| Compound | System | Method | Maximum attractive force on the departing S atom [eV/Å] | Vertical distance risen by S at the point of strongest force [angstrom] | Emission angle with respect to the normal at the moment the sulfur escapes the surface [°] | Kinetic energy of S parallel to the surface at the moment of escape [eV] | Slab kinetic energy as the S atom clears the surface [eV] | Maximum atomic displacement in the slab as the S atom clears the surface [angstrom] |
|---|---|---|---|---|---|---|---|---|
| initially clean Cu(110) with 16.7 S atoms added per nm² | recoil ejection of S from the surface, kick along the outward normal to the S atom, which has 4 S-Cu bonds to the surface and is outermost, 0.72 nm² cell at 0 K, one trajectory after a recoil of 5.734 eV | r2SCAN molecular dynamics | 3.05 | 1.14 | 30 | 0.07 | 0.42 | 0.39 |